Task: estimate the B2GP-PLYP-D3(BJ)//ωB97X-D3(BJ) result for the dissociation of gaseous SiH$_2$=NH into SiHNH and H (parent molecule: silanimine) (remark: not checked against measurements).
Answer: bond dissociation energy at 0 K 3.36 eV

Q: What does CCSD(T)//ωB97X-D3(BJ) give for the gas-phase dissociation ZrEtCl3 → ZrCl3 + C2H5 (remark: not checked against measurements)?
A: The bond dissociation energy at 0 K is 2.85 eV.

Task: estimate the PBE0-D3(BJ)//ωB97X-D3(BJ) result for cleavage of the Mg(NH$_2$)–Br bond in gas-phase MgBr(NH$_2$) (remark: not checked against measurements).
Answer: bond dissociation energy at 0 K 4.14 eV

Task: estimate the ωB97M-V//ωB97X-D3(BJ) result for cleavage of the O$_2$–SiH$_3$ bond in gas-phase SiH$_3$OO (parent molecule: silylperoxyl radical) (remark: not checked against measurements).
Answer: bond dissociation energy at 0 K 2.14 eV

Q: What does r2SCAN-D4//ωB97X-D3(BJ) give for cleavage of the RhHF–F bond in gas-phase RhHF$_2$ (remark: not checked against measurements)?
A: The bond dissociation energy at 0 K is 4.30 eV.

Task: estimate the B2GP-PLYP-D3(BJ)//ωB97X-D3(BJ) result for cleavage of the SnCl$_2$(NH$_2$)–NH$_2$ bond in gas-phase SnCl$_2$(NH$_2$)$_2$ (remark: not checked against measurements).
Answer: bond dissociation energy at 0 K 2.99 eV

Q: What does ωB97M-V//ωB97X-D3(BJ) give for the gas-phase dissociation SbH2(iPr) → SbH2 + iPr (remark: not checked against measurements)?
A: The bond dissociation energy at 0 K is 2.10 eV.

Task: estimate the B2GP-PLYP-D3(BJ)//ωB97X-D3(BJ) result for the gas-phase dissociation Nb(NtBu)F3 → NbF3 + NtBu (remark: not checked against measurements; a ground state's spin is unsure).
Answer: bond dissociation energy at 0 K 6.02 eV

Q: What does r2SCAN-D4//ωB97X-D3(BJ) give for cleavage of the IrOI–O bond in gas-phase IrO$_2$I (remark: not checked against measurements; includes a large, rough spin-orbit shift; a ground state's spin is unsure)?
A: The bond dissociation energy at 0 K is 5.53 eV.

Q: What does r2SCAN-D4//ωB97X-D3(BJ) give for cleavage of the LaH$_2$–OH bond in gas-phase LaH$_2$(OH) (remark: not checked against measurements)?
A: The bond dissociation energy at 0 K is 5.26 eV.

Q: What does r2SCAN-D4//ωB97X-D3(BJ) give for the gas-phase dissociation HfCp2(OH)2 → HfCp2(OH) + OH (remark: not checked against measurements)?
A: The bond dissociation energy at 0 K is 4.73 eV.

Q: What does r2SCAN-D4//ωB97X-D3(BJ) give for the gas-phase dissociation GaMe(nBu) → Ga(nBu) + CH3 (remark: not checked against measurements)?
A: The bond dissociation energy at 0 K is 1.50 eV.

Q: What does r2SCAN-D4//ωB97X-D3(BJ) give for the gas-phase dissociation Al(allyl)Me2 → Al(allyl)Me + CH3 (remark: not checked against measurements)?
A: The bond dissociation energy at 0 K is 3.02 eV.

Task: estimate the ωB97M-V//ωB97X-D3(BJ) result for cleavage of the SO$_2$F–F bond in gas-phase SO$_2$F$_2$ (remark: not checked against measurements).
Answer: bond dissociation energy at 0 K 4.52 eV

Task: estimate the ωB97M-V//ωB97X-D3(BJ) result for the gas-phase dissociation TiCpF3 → TiCpF2 + F (remark: not checked against measurements).
Answer: bond dissociation energy at 0 K 5.16 eV

Task: estimate the ωB97M-V//ωB97X-D3(BJ) result for the gas-phase dissociation SnH3(vinyl) → SnH2(vinyl) + H (remark: not checked against measurements).
Answer: bond dissociation energy at 0 K 3.19 eV

Task: estimate the PBE0-D3(BJ)//ωB97X-D3(BJ) result for the gas-phase dissociation RuCpCl → RuCp + Cl (remark: not checked against measurements).
Answer: bond dissociation energy at 0 K 4.89 eV

Task: estimate the ωB97M-V//ωB97X-D3(BJ) result for the gas-phase dissociation CCl2BrI → CCl2I + Br (remark: not checked against measurements).
Answer: bond dissociation energy at 0 K 2.17 eV

Q: What does B2GP-PLYP-D3(BJ)//ωB97X-D3(BJ) give for the gas-phase dissociation GaMe2(NCO) → GaMe2 + NCO (remark: not checked against measurements)?
A: The bond dissociation energy at 0 K is 4.84 eV.

Q: What does ωB97M-V//ωB97X-D3(BJ) give for cleavage of the WF$_3$(OH)–F bond in gas-phase WF$_4$(OH) (remark: not checked against measurements)?
A: The bond dissociation energy at 0 K is 4.78 eV.

Q: What does PBE0-D3(BJ)//ωB97X-D3(BJ) give for the gas-phase dissociation YH(OMe)2 → Y(OMe)2 + H (remark: not checked against measurements)?
A: The bond dissociation energy at 0 K is 2.75 eV.

Task: estimate the r2SCAN-D4//ωB97X-D3(BJ) result for the gas-phase dissociation Fe(CO)4(PH3) → Fe(CO)4 + PH3 (remark: not checked against measurements; the double hybrid and the other functionals disagree; a ground state's spin is unsure).
Answer: bond dissociation energy at 0 K 1.53 eV

Q: What does B2GP-PLYP-D3(BJ)//ωB97X-D3(BJ) give for the gas-phase dissociation VCl3(NHMe) → VCl2(NHMe) + Cl (remark: not checked against measurements; spin-contaminated)?
A: The bond dissociation energy at 0 K is 3.00 eV.

Task: estimate the PBE0-D3(BJ)//ωB97X-D3(BJ) result for cleavage of the Zn(NH$_2$)–NH$_2$ bond in gas-phase Zn(NH$_2$)$_2$ (remark: not checked against measurements).
Answer: bond dissociation energy at 0 K 3.49 eV

Q: What does r2SCAN-D4//ωB97X-D3(BJ) give for the gas-phase dissociation PCl2(OEt) → PCl(OEt) + Cl (remark: not checked against measurements)?
A: The bond dissociation energy at 0 K is 3.54 eV.

Q: What does ωB97M-V//ωB97X-D3(BJ) give for the gas-phase dissociation GeF4(SMe2) → GeF4 + Me2S (remark: not checked against measurements)?
A: The bond dissociation energy at 0 K is 0.47 eV.

Q: What does PBE0-D3(BJ)//ωB97X-D3(BJ) give for cleavage of the AlH$_3$–AsH$_3$ bond in gas-phase AlH$_3$(AsH$_3$) (remark: not checked against measurements)?
A: The bond dissociation energy at 0 K is 0.53 eV.

Task: estimate the PBE0-D3(BJ)//ωB97X-D3(BJ) result for the gas-phase dissociation C2HF3 → CF2=CH + F (parent molecule: trifluoroethylene) (remark: not checked against measurements).
Answer: bond dissociation energy at 0 K 5.07 eV

Q: What does PBE0-D3(BJ)//ωB97X-D3(BJ) give for the gas-phase dissociation SiCl2(NMe2)2 → SiCl2(NMe2) + NMe2 (remark: not checked against measurements)?
A: The bond dissociation energy at 0 K is 3.96 eV.

Q: What does B2GP-PLYP-D3(BJ)//ωB97X-D3(BJ) give for cleavage of the GeF$_3$(NH$_3$)–F bond in gas-phase GeF$_4$(NH$_3$) (remark: not checked against measurements)?
A: The bond dissociation energy at 0 K is 5.37 eV.

Q: What does ωB97M-V//ωB97X-D3(BJ) give for cleavage of the Ni(CO)$_2$–C$_2$H$_4$ bond in gas-phase Ni(C$_2$H$_4$)(CO)$_2$ (remark: not checked against measurements)?
A: The bond dissociation energy at 0 K is 1.36 eV.

Task: estimate the CCSD(T)//ωB97X-D3(BJ) result for cleavage of the InI–H bond in gas-phase InHI (remark: not checked against measurements).
Answer: bond dissociation energy at 0 K 0.82 eV